DFT results

free-standing HfO<sub>2</sub> slab (parent phase: polar orthorhombic Pca21, orientation: (110), cation layers: 4), polar axis c, bare; r2SCAN on r2SCAN+rVV10 geometries (remark: not checked against measurements); surface energy (mean of both faces) 1.74 J/m2; energy relative to the bulk monoclinic (P21/c) phase 1054.2 meV per cation; energy of the crystal that it was cut from relative to the bulk monoclinic (P21/c) phase 61.7 meV per cation; magnitude of the difference between its faces' vacuum levels 0.00 eV
isolated slab with 6 metal-atom layers built from bulk P42/nmc Hf<sub>0.5</sub>Zr<sub>0.5</sub>O<sub>2</sub> in the (001) orientation, indexed on a 3.6 × 3.6 × 5.2 Å cell, Hf and Zr in alternate planes, at -3% biaxial strain, bare; HSE06 on r2SCAN+rVV10 geometries (remark: not checked against measurements); surface energy (mean of both faces, relative to the equally strained crystal) 1.21 J/m2; energy relative to the bulk monoclinic (P21/c) phase without strain 539.1 meV per cation; energy of the equally strained crystal that it was cut from relative to the bulk monoclinic (P21/c) phase without strain 236.6 meV per cation; magnitude of the difference between its faces' vacuum levels 0.00 eV
freestanding (-101)-oriented monoclinic ZrO<sub>2</sub> (P21/c) thin film with a thickness of 8 cation layers, with 5 H2O taken up on each face per 35 Å² cell; r2SCAN on r2SCAN+rVV10 geometries (remark: the same calculation in r2SCAN+rVV10 missed its lab check); surface energy (mean of both faces, relative to the crystal and free H2O at 0 K) -0.84 J/m2; energy change from the bare film (per H2O taken up, negative if favorable) -1.017 eV
(110) slab in vacuum with 5 cation layers cleaved from bulk α-PbO<sub>2</sub>-type TiO<sub>2</sub> (space group Pbcn), indexed on a 4.5 × 5.5 × 4.9 Å cell, bare; PBEsol on r2SCAN+rVV10 geometries (remark: not checked against measurements); surface energy (mean of both faces) 1.04 J/m2; magnitude of the difference between its faces' vacuum levels 0.02 eV
a free-standing (001) film of 10 cation layers cut from rutile (P42/mnm) GeO2, bare; one-shot HSE06 on r2SCAN+rVV10 orbitals and geometries (remark: not checked against measurements); surface energy (mean of both faces) 2.18 J/m2; energy relative to the bulk rutile (P42/mnm) phase 528.0 meV per cation
free-standing (110)-cut slab of CaF₂-type CeO<sub>2</sub> (Fm-3m) containing 8 cation planes, with 6 H2O taken up on each face per 42 Å² cell; r2SCAN on r2SCAN+rVV10 geometries (remark: the same calculation in r2SCAN+rVV10 missed its lab check); surface energy (mean of both faces, relative to the crystal and free H2O at 0 K) -0.75 J/m2; energy change from the bare film (per H2O taken up, negative if favorable) -0.854 eV
IrSi in Pnma, (101) face, outer planes as cut: Si/Si/Ir2/Ir at depths of 0.0/0.5/0.7/2.4 Å, axes: 5.6 × 3.3 × 6.3 Å; rev-vdW-DF2 (remark: not checked against measurements); surface energy 2.20 J/m2
Al<sub>2</sub>Pt in Fm-3m, (311) face, outer planes as cut: Al/Al/Pt/Al at depths of 0.0/0.9/1.3/1.8 Å; optB88-vdW//rev-vdW-DF2 (remark: not checked against measurements); surface energy (at mid-range chemical potentials) 1.51 J/m2
Ni2Al3 in P-3m1, (11-21) surface, outer planes as cut: Ni/Al/Al/Ni at depths of 0.0/0.4/0.9/1.3 Å, axes: 4.0 × 4.0 × 4.9 Å; RPBE//rev-vdW-DF2 (remark: not checked against measurements); surface energy (at mid-range chemical potentials) 1.93 J/m2
substrate-free (100) film of beta-Ga<sub>2</sub>O<sub>3</sub> (C2/m) made up of 6 cationic layers, indexed on a 12.2 × 3.0 × 5.8 Å cell, 2×1 cell, with 1 NH3 taken up on each face per 35 Å² cell; one-shot HSE06 on r2SCAN+rVV10 orbitals and geometries (remark: not checked against measurements); surface energy (mean of both faces, relative to the crystal and free NH3 at 0 K) 0.23 J/m2; energy relative to the bulk β (C2/m) phase and free NH3 at 0 K 42.9 meV per cation; energy change from the bare film (per NH3 taken up, negative if favorable) -0.673 eV
TiSi in Pnma, (111) surface, outer planes as cut: Si/Ti/Si/Si at depths of 0.0/0.1/0.8/1.1 Å, axes: 6.5 × 3.6 × 5.0 Å; rev-vdW-DF2 (remark: not checked against measurements); surface energy (at mid-range chemical potentials) 2.41 J/m2; surface energy (Si-poor limit) 2.49 J/m2; surface energy (Si-rich limit) 2.33 J/m2
MoSi2, (3 2 -1) surface, C11b structure, unreconstructed, vicinal to (110), third lowest-energy edge termination in PBEsol at midway chemical potentials, whose least coordinated atom is Mo with 5 neighbours, with 1 fewer Si atom per period than the crystal and its terraces would have; LDA on rescaled PBEsol geometries (remark: not checked against measurements); surface energy (chemical potentials midway between the pure elements' limits) 3.05 J/m2